| compound | space group | case | experiment | functional | remark | bulk modulus K [GPa] |
|---|---|---|---|---|---|---|
| Sr5Cd | P4/mmm | - | - | DFT-PBEsol | - | 15 |
| Ti2W2C3 | R3m | - | - | MACE-MPA-0 (machine-learned potential) | - | 254 |
| SrBr2 | R-3m | - | - | rev-vdW-DF2 | - | 15 |
| Ti5W4Al | P4/mmm | - | - | DFT-PBEsol | - | 178 |
| LaY4 | I4/m | - | - | DFT-r2SCAN | - | 35 |
| BaIrRh2In4 | R-3m | - | - | DFT-HSE06 | - | 73 |
| Ir2Ag3Cu2 | C2/m | - | - | MACE-MPA-0 (machine-learned potential) | - | 127 |
| YAgCuCd | F-43m | - | - | MACE-MPA-0 (machine-learned potential) | - | 68 |
| ScPd3B | Pm-3m | - | - | DFT-r2SCAN | - | 167 |
| MnPb2 | I4/mcm | - | - | DFT-PBEsol | not the ground state | 45 |
| Sc6In2BN | P4/mmm | - | - | SevenNet-0 (machine-learned potential) | - | 82 |
| Ti5Nb4Ir | P4/mmm | - | - | DFT-PBEsol | - | 160 |
| Cu8Al | I4/mmm | - | - | DFT-HSE06 | - | 128 |
| Mn2IrCo2AuAl2 | Imma | - | - | SevenNet-l3i5 (machine-learned potential) | doubtful: it relaxed to a cell whose proportions differ from the given one's by over 8% | 180 |
| Co3Ni4 | I4/mmm | - | - | MEAM (force field) | - | 199 |
| MgY2Ag | I-4m2 | - | - | PET-OMAD-S (machine-learned potential) | - | 49 |
| hcp Li | P63/mmc | - | Li (bcc, Im-3m): bulk modulus = 12 GPa | DFT-PBEsol | - | 14 |
| Mg7Ga | P-6m2 | with the lattice vectors of Mg7Sn | - | MACE-MPA-0 (machine-learned potential) | - | 30 |
| ordered FeGa0.2Al0.8 | P4/mmm | - | - | SevenNet-l3i5 (machine-learned potential) | - | 181 |
| Ca2Au6In | Fm-3m | - | - | PET-MAD-S 1.6 (machine-learned potential) | - | 80 |
| Ca3BeN2O | P4/mmm | - | - | DFT-r2SCAN | - | 99 |
| Ba2CoNiN2 | Pmmm | - | - | PET-OMat-S (machine-learned potential) | - | 91 |
| Hf2V3Rh | R-3m | - | - | PET-OMAD-S (machine-learned potential) | - | 159 |
| Fr2TiH6 | P-3m1 | with the lattice vectors of Fr2HfH6 | - | DFT-PBEsol | - | 11 |